DFT results

| compound | symmetry | system | theory | result |
|---|---|---|---|---|
| WGeSi | C2/m | (100) surface, 12.4 Å film | PBEsol | average nearest-neighbor distance ⟨dNN⟩ 2.591 Å; film thickness t from the outermost nuclear positions 10.70 Å; shortest interatomic distance 2.508 Å |
| ZnP2 | - | (001) film, about 14 Å thick, with As for the outermost P | PBEsol | average nearest-neighbor distance ⟨dNN⟩ 2.240 Å; geometric thickness (center to center of the outermost atoms) 12.29 Å; nearest-neighbour separation between a substitutional atom and the host film 2.297 Å |
| GaAlN2 | P3m1 | (11-20) surface, 4.7 Å film | PBEsol | average nearest-neighbor distance ⟨dNN⟩ 1.844 Å; film thickness t from the outermost nuclear positions 3.244 Å; shortest interatomic distance 1.802 Å |
| titanium dioxide (TiO2) | - | (110)-cut slab, about 10 Å thick, with S for the outermost O | PBEsol | average nearest-neighbor distance ⟨dNN⟩ 1.964 Å; geometric thickness (center to center of the outermost atoms) 10.30 Å; nearest-neighbour separation between a substitutional atom and the host film 2.362 Å |
| zinc blende boron phosphide | F-43m | (110)-oriented surface, 16.0 Å film | PBEsol | average nearest-neighbor distance ⟨dNN⟩ 1.938 Å; film thickness t from the outermost nuclear positions 14.67 Å; shortest interatomic distance 1.890 Å |
| CuCo | R-3m | (11-20)-oriented surface, 5.0 Å film | PBE | average nearest-neighbor distance ⟨dNN⟩ 2.403 Å; film thickness t from the outermost nuclear positions 3.734 Å; shortest interatomic distance 2.350 Å |
| WTiSi4 | F222 | (110)-oriented surface, 8.0 Å film | LDA | average nearest-neighbor distance ⟨dNN⟩ 2.464 Å; film thickness t from the outermost nuclear positions 7.264 Å; shortest interatomic distance 2.422 Å |
| SnZrHf2Se8 | - | 2D sheet | PBE | average nearest-neighbor distance ⟨dNN⟩ 2.699 Å; geometric thickness (center to center of the outermost atoms) 3.183 Å; lattice parameter a 7.617 Å; cell parameter along the b axis 13.22 Å; Hf–neighbour distance averaged over the 6 closest atoms 2.695 Å; Sn–neighbour distance averaged over the 6 closest atoms 2.751 Å |
| Y3C2I | P-3m1 | (11-20)-oriented surface, 5.6 Å film | PBE | average nearest-neighbor distance ⟨dNN⟩ 2.506 Å; film thickness t from the outermost nuclear positions 4.716 Å; shortest interatomic distance 2.238 Å |
| ScCoTe | F-43m | (110) surface, 6.3 Å film | PBEsol | average nearest-neighbor distance ⟨dNN⟩ 2.489 Å; film thickness t from the outermost nuclear positions 4.455 Å; shortest interatomic distance 2.386 Å |
| AuPd | R-3m | (11-20)-oriented surface, 8.4 Å film | LDA | average nearest-neighbor distance ⟨dNN⟩ 2.715 Å; film thickness t from the outermost nuclear positions 6.926 Å; shortest interatomic distance 2.675 Å |
| In2SeS | R3m | 2D sheet, 4 layers | PBE+D3(BJ) | average nearest-neighbor distance ⟨dNN⟩ 2.598 Å; geometric thickness (center to center of the outermost atoms) 29.82 Å; mean interlayer spacing ⟨d⟩ 8.182 Å |
| Ni2Cu3 | Immm | (001) surface, 12.7 Å film | PBE | average nearest-neighbor distance ⟨dNN⟩ 2.464 Å; film thickness t from the outermost nuclear positions 11.21 Å; shortest interatomic distance 2.449 Å |
| NiPtSi | I-4m2 | (100)-oriented surface, 9.7 Å film | PBEsol | average nearest-neighbor distance ⟨dNN⟩ 2.339 Å; film thickness t from the outermost nuclear positions 7.878 Å; shortest interatomic distance 2.292 Å |
| GeCr2SiTe6 | R3 | 2D sheet, 1 layer | PBE+D3(BJ) | average nearest-neighbor distance ⟨dNN⟩ 2.557 Å; geometric thickness (center to center of the outermost atoms) 3.459 Å; lattice parameter a 6.769 Å |
| zirconium diarsenide (ZrAs2) | Pnma | (010)-oriented surface, 3.6 Å film | LDA | average nearest-neighbor distance ⟨dNN⟩ 2.525 Å; film thickness t from the outermost nuclear positions 2.321 Å; shortest interatomic distance 2.459 Å |
| ZrGe | Pnma | (010) surface, 5.9 Å film | PBE | average nearest-neighbor distance ⟨dNN⟩ 2.649 Å; film thickness t from the outermost nuclear positions 4.213 Å; shortest interatomic distance 2.574 Å |
| NiPtCoMn | - | (110)-cut slab, about 8 Å thick (on the ordered crystal's own axes), with W for the outermost Mn | PBEsol | average nearest-neighbor distance ⟨dNN⟩ 2.446 Å; geometric thickness (center to center of the outermost atoms) 6.487 Å; nearest-neighbour separation between a substitutional atom and the host film 2.376 Å |
| FeCo | R-3m | (11-20)-oriented surface, 3.7 Å film | PBEsol | average nearest-neighbor distance ⟨dNN⟩ 2.342 Å; film thickness t from the outermost nuclear positions 2.380 Å; shortest interatomic distance 2.224 Å |
| RuCo5 | P2/m | (001) surface, 6.2 Å film | PBE | average nearest-neighbor distance ⟨dNN⟩ 2.503 Å; film thickness t from the outermost nuclear positions 4.169 Å; shortest interatomic distance 2.497 Å |
| SnFe3 | P6_3/mmc | (0001)-oriented surface, 4.3 Å film | PBEsol | average nearest-neighbor distance ⟨dNN⟩ 2.453 Å; film thickness t from the outermost nuclear positions 2.956 Å; shortest interatomic distance 2.358 Å |
| GaInSe2 | P3m1 | 2D sheet, 2 layers | PBE+D3(BJ) | average nearest-neighbor distance ⟨dNN⟩ 2.571 Å; geometric thickness (center to center of the outermost atoms) 13.29 Å; mean interlayer spacing ⟨d⟩ 8.167 Å |
| ZnCdO2 | P3m1 | (11-20)-oriented surface, 6.7 Å film | PBEsol | average nearest-neighbor distance ⟨dNN⟩ 1.960 Å; film thickness t from the outermost nuclear positions 5.408 Å; shortest interatomic distance 1.860 Å |
| Mo3WS4Se4 | - | sheet | PBEsol | average nearest-neighbor distance ⟨dNN⟩ 2.434 Å; geometric thickness (center to center of the outermost atoms) 3.230 Å; lattice parameter a 6.411 Å; W–neighbour distance averaged over the 6 closest atoms 2.457 Å; Mo–neighbour distance averaged over the 6 closest atoms 2.456 Å |